Simulation summary

| compound | symmetry | case | functional | remark | result | measured |
|---|---|---|---|---|---|---|
| PtIr2Ti3 | - | film with its surfaces parallel to the (101) planes, about 11 Å thick ({301} on the underlying tetragonal axes), with Rh for the outermost Ir | PBEsol | - | DOS within ~0.2 eV of EF 1.018 states/eV per atom | - |
| InNiPdMg | F-43m, No. 216 | - | r2SCAN | - | DOS within ~0.4 eV of EF 0.488 states/eV per atom | - |
| Ru3Ta | - | film with its surfaces parallel to the (0001) planes, about 9 Å thick, with Rh for the outermost Ru | BLYP | - | electron work function 3.94 eV | - |
| Sn2Ge3C | Cm, No. 8 | neutral carbon monovacancy (V(C)), 30-atom cell, from the pure elements | AM05 | doubtful: it includes the strain energy of another functional's geometry | formation energy -1.92 eV | - |
| TaAlPb2O6 | R-3, No. 148 | neutral aluminum monovacancy (V(Al)), 40-atom cell | HSE06 | - | computed width of the largest electronic gap close to EF 3.437 eV; computed energy gap between occupied and unoccupied states 0.000 eV | - |
| ZnTi3N | P6_3/mmc, No. 194 | (10-10) slab, 4.9 Å film | LDA | doubtful: it includes the strain energy of another functional's geometry | surface formation energy 2.25 J m-2 | - |
| ZnCuScMg | F-43m, No. 216 | (110) slab, 9.0 Å film | LDA | doubtful: it includes the strain energy of another functional's geometry | surface formation energy 1.40 J m-2 | - |
| tetragonal BTO | - | substitutional sulfur impurity at the oxygen site (S(O)) (next to 1 Ti), 4.17% S | r2SCAN | - | computed width of the largest electronic gap close to EF 2.123 eV; computed energy gap between occupied and unoccupied states 2.123 eV | undoped BaTiO3 (tetragonal, P4mm): band gap 3.2 eV |
| NiCdRbCsF6 | F-43m, No. 216 | - | B1WC | not the ground state | cell volume per atom 15.4 Å³ per atom | - |
| CdMgS2 | Cm, No. 8 | (010) slab, 10.2 Å film | r2SCAN | - | surface formation energy 0.57 J m-2 | - |
| MgPt3Ga3 | R-3 | (10-11) surface, 11.0 Å film | r2SCAN | - | electron work function 4.56 eV | - |
| NiMg4O5 | C2/m, No. 12 | - | r2SCAN | doubtful | mh* (harmonic average over directions) 3.537 m0 | - |
| Bi2Mg6N | Fm-3m, No. 225 | (111) slab, 15.6 Å film | PBEsol | - | DOS within ~0.2 eV of EF 0.241 states/eV per atom | - |
| PtOF2 | - | freestanding sheet | N12-SX | - | E_vac − E_CBM 7.80 eV | - |
| HfFe4Al | F-43m | Zr substituting for Hf, 1 in 4 | HISS | - | DOS within ~0.4 eV of EF 0.498 states/eV per atom; spin polarisation near the Fermi level -36.89 %; total magnetization of the cell 38.89 μ_B; highest spin moment of any atom 2.947 μ_B | - |
| Al3Ga2In3As8 | Cm, No. 8 | neutral indium monovacancy (V(In)) (site 2 of 3), 48-atom cell, from the pure elements | r2SCAN | doubtful | formation energy 3.62 eV | - |
| Bi2Sb2Se3Te3 | - | I substituting for Se (3-fold site) in a sheet, 1 in 6 | HSE06 | doubtful: it includes the strain energy of another functional's geometry | ΔE_sub 0.24 eV | - |
| L12 Pt3Mn | - | substitutional niobium impurity at the manganese site (Nb(Mn)), 1 in 8 | r2SCAN | - | spin polarisation near the Fermi level 15.66 %; total magnetization of the cell 31.92 μ_B; highest spin moment of any atom 4.189 μ_B | - |
| AgMgKSe2 | P2/c, No. 13 | - | PET-OMat-S (machine-learned potential) | - | E_form -0.93 eV/atom | - |
| LaCuIrGe2 | I-4m2 | Rh substituting for Ir, 1 in 5 | r2SCAN | - | ΔE_sub -0.34 eV | - |
| PbTiO3 | C2/m | (010) surface, 7.6 Å film | SevenNet-0 (machine-learned potential) | - | surface formation energy 0.37 J m-2 | - |
| TaHfSe2Te2 | Cm, No. 8 | - | HSE06+D3(BJ) | - | computed electronic band gap 0.00 eV | - |
| IrMnCrSi | F-43m, No. 216 | (110) slab, 4.1 Å film | HSE06 | - | DOS within ~0.2 eV of EF 0.298 states/eV per atom; spin polarisation near the Fermi level -2.62 %; highest spin moment of any atom 4.419 μ_B | - |
| CuIrO4 | I4_1md, No. 109 | - | HSE06 | - | DOS within ~0.4 eV of EF 0.245 states/eV per atom | - |
| GaCuY2 | Fm-3m, No. 225 | (110) slab, 7.4 Å film | mBEEF | doubtful: it includes the strain energy of another functional's geometry | surface formation energy 1.09 J m-2 | - |
| TlSe-type InKS2 | - | neutral interstitial potassium (K(i)), 32-atom cell, from the pure elements | r²SCAN+rVV10 | - | formation energy 2.44 eV | - |
| BaKSb | P6_3/mmc, No. 194 | (11-20) slab, 8.9 Å film | GW (G0W0@PBEsol) | - | computed electronic band gap 0.88 eV | - |
| NaSbSeS | P2/m, No. 10 | - | PBEsol | doubtful: the cell and its end members may not have kept one structure | energy relative to the composition-weighted average of NaSbSe2 and NaSbS2 in their R-3m forms 11.19 meV/atom | - |
| ZnSnGe2O6 | C2/c, No. 15 | (001) slab, 10.6 Å film | HSE06 | - | VBM depth below vacuum 6.50 eV | - |
| Ga2In3Te5 | C2/m, No. 12 | neutral indium-on-tellurium antisite (In(Te)) (site 1 of 3), 30-atom cell, from the pure elements | WC | doubtful: it includes the strain energy of another functional's geometry | formation energy 0.65 eV | - |
| Zr2TiGeO8 | Imm2 | neutral Zr vacancy (site 1 of 2), 36-atom cell | r²SCAN+rVV10 | - | total magnetization of the cell 4 μ_B; highest spin moment of any atom 1.166 μ_B | - |
| ZnHg2Cd5S8 | Cm, No. 8 | - | mBEEF | - | computed width of the largest electronic gap close to EF 1.391 eV; computed energy gap between occupied and unoccupied states 1.391 eV | - |